First-principles data

Within EV93, a bismuth-for-calcium substitution in calcium monoaluminate (CaAl₂O₄) (space group P2₁/m) (1 out of 4) is found to have a calculated largest gap near E_F of 2.363 eV and a calculated electronic gap between occupied and empty levels of 1.374 eV.

Within r2SCAN-L, Al₂NiLu (space group Cmcm) (remark: doubtful: it includes the strain energy of another functional's geometry) is found to have a ΔH_f of -0.7 eV/atom.

An oxygen-for-fluorine substitution in PrSF (space group P4/nmm) (12.5% O doping) was studied in HSE06, where its calculated largest gap near E_F equals 1.894 eV and its calculated electronic gap between occupied and empty levels equals 0.000 eV. Measurements on undoped PrSF (tetragonal, PbFCl type, P4/nmm) find an optical gap of 2.6 eV (diffuse reflectance).

A neutral indium-site vacancy (site 3 of 5) in In₅Ag₃ (space group Pmm2) (supercell of 32 atoms, under indium-rich conditions) was studied in PET-OMat-S (machine-learned potential) (remark: doubtful: it relaxed to a cell whose proportions differ from the given one's by over 8%), where its ΔE_f equals 0.2 eV.

NbVMoSi2 (space group Cmmm) was studied in LDA (remark: doubtful: it includes the strain energy of another functional's geometry), where its mixing energy relative to Nb₂MoSi₂ and V₂MoSi₂ in the P4/mbm structure equals 17.17 meV/atom.

BiSn₃Cu₄ (space group Pmm2) was studied in r²SCAN, where its ΔH_f equals 0.1 eV/atom.

Within DD-r2SCANH, S substituting for Br (site 1 of 2) in CsYIn2Br6 (space group R3) (1 in 18) is found to have a calculated largest gap near E_F of 1.853 eV, a calculated electronic gap between occupied and empty levels of 1.842 eV, a net spin magnetic moment per cell of 1 μ_B and a maximum local spin moment of 0.272 μ_B.

A gadolinium-for-zirconium substitution in monoclinic zirconium(IV) oxide (space group P2₁/c) (1 out of 8) was studied in GGA-PBEsol, where its cell length a equals 5.219 Å, its lattice parameter b equals 5.231 Å, its lattice parameter c equals 5.336 Å, its mean dopant–neighbour distance over the 7 closest atoms equals 2.282 Å and its volumetric strain based on volume per atom equals 2.852 %.

In₃Ag₂(100) (space group P4/mbm) (film thickness 3.7 Å) was studied in r²SCAN, where its surface formation energy equals 0.6 J m-2.

Within BEEF-vdW, a neutral iron-site vacancy in FeTa₃ (space group Pm3̄n) (cell size N_atoms = 32) is found to have a near-Fermi-level density of states (DOS, window half-width ≈ 0.4 eV) of 0.839 states/eV per atom.

Within r²SCAN, a neutral platinum-site vacancy (site 3 of 3) in PdPt₅ (space group P4/mmm) (cell size N_atoms = 24) is found to have a near-Fermi-level density of states (DOS, window half-width ≈ 0.4 eV) of 1.443 states/eV per atom.

Pb₂WMoHf₄ (space group P4/mmm) was studied in GGA-PBEsol, where its near-Fermi-level density of states (DOS, window half-width ≈ 0.4 eV) equals 0.513 states/eV per atom and its mixing energy relative to Hf₂MoPb and Hf₂WPb in the P4/mmm structure equals -0.254 meV/atom.

Within r²SCAN, Al₄Ga₃Ba₂Si (space group P4̄m2) is found to have a cell volume per atom of 22 Å3/atom.

Within rev-vdW-DF2, GaCuOS(001) (space group P2₁/c) (film thickness 14.7 Å) is found to have an EA of 4.5 eV.

Within GW (G0W0@HSE06), c-boron monophosphide is found to have a calculated band-gap energy of 2.3 eV. Measurements on BP (F-43m) find a band gap of 2.0 eV (zinc blende).

Within PET-OMat-S (machine-learned potential), InAg₄Au (space group C2/m) is found to have a shear modulus (VRH average) of 19.31 GPa, a Young's modulus (Voigt–Reuss–Hill average) of 54.03 GPa, a Poisson's ratio ν_H in the Hill approximation of 0.399, a polycrystalline longitudinal elastic wave velocity v_l of 3.222 km/s, a v_t (polycrystal) of 1.320 km/s and a Debye temperature Θ_D from the average sound velocity of 168.0 K.